{"compound": "PbSnTe2", "space_group": "R-3m", "method": "r²SCAN+rVV10", "net magnetization [μ_B/atom]": 0.00}
{"compound": "Ni8Cu3Ga4Sn2Ge2", "space_group": "P1", "method": "r2SCAN meta-GGA", "net magnetization [μ_B/atom]": 0.00}
{"compound": "CsZr2N3", "space_group": "I4/mmm", "method": "HSE06 hybrid DFT", "net magnetization [μ_B/atom]": 0.00}
{"compound": "FeCo5Al4", "space_group": "P4/mmm", "method": "r2SCAN meta-GGA", "net magnetization [μ_B/atom]": 0.56}
{"compound": "CsSrRuIr3Si2As2", "space_group": "Pmm2", "method": "r2SCAN meta-GGA", "net magnetization [μ_B/atom]": 0.00}
{"compound": "La2AlBN4", "space_group": "I-4", "method": "HSE06 hybrid DFT", "net magnetization [μ_B/atom]": 0.00}
{"compound": "YReCoSi2", "space_group": "P4/nmm", "method": "r2SCAN meta-GGA", "net magnetization [μ_B/atom]": 0.00}
{"compound": "Li3Mn3O8", "space_group": "P4_332", "method": "r2SCAN meta-GGA", "net magnetization [μ_B/atom]": 0.57}
{"compound": "CsBa2W2ReO12", "space_group": "P-1", "method": "r2SCAN meta-GGA", "net magnetization [μ_B/atom]": 0.00}
{"compound": "Ca2Be3SnAs4", "space_group": "R-3m", "method": "r²SCAN+rVV10", "net magnetization [μ_B/atom]": 0.00}
{"compound": "pyrochlore Sm2Pt2O7", "method": "r2SCAN meta-GGA", "remark": "4f moments left out", "net magnetization [μ_B/atom]": 0.00}
{"compound": "InHf4S8", "space_group": "P-3m1", "method": "r2SCAN meta-GGA", "net magnetization [μ_B/atom]": 0.00}
{"compound": "La3CoC4", "space_group": "C2/m", "method": "r²SCAN+rVV10", "net magnetization [μ_B/atom]": 0.00}
{"compound": "hexagonal Li2O2", "space_group": "P63/mmc", "method": "HSE06 hybrid DFT", "net magnetization [μ_B/atom]": 0.00}
{"compound": "Ba2GaNbO6", "space_group": "P-3m1", "method": "r2SCAN meta-GGA", "net magnetization [μ_B/atom]": 0.00}
{"compound": "NiIr", "space_group": "I41/amd", "method": "r2SCAN meta-GGA", "remark": "the magnetic order is undecided", "net magnetization [μ_B/atom]": 0.00}
{"compound": "CdZnSn2O6", "space_group": "Pmc2_1", "method": "r2SCAN meta-GGA", "net magnetization [μ_B/atom]": 0.00}
{"compound": "Ni5ZnIn2N2", "space_group": "I4/mmm", "method": "revTPSS", "net magnetization [μ_B/atom]": 0.00}
{"compound": "K6Ga13Ge13As8", "space_group": "F-43m", "method": "r²SCAN+rVV10", "net magnetization [μ_B/atom]": 0.00}
{"compound": "Lu3RuC", "space_group": "P4/mmm", "method": "r2SCAN meta-GGA", "net magnetization [μ_B/atom]": 0.00}
{"compound": "CsNa2SrPt6B2", "space_group": "P6/mmm", "method": "r2SCAN meta-GGA", "net magnetization [μ_B/atom]": 0.00}
{"compound": "CsScTe2", "space_group": "I4/mcm", "method": "r²SCAN+rVV10", "net magnetization [μ_B/atom]": 0.00}
{"compound": "La2SnBi", "space_group": "Cmcm", "method": "r²SCAN+rVV10", "net magnetization [μ_B/atom]": 0.00}
{"compound": "V16N17", "space_group": "P-6m2", "method": "r2SCAN meta-GGA", "net magnetization [μ_B/atom]": 0.00}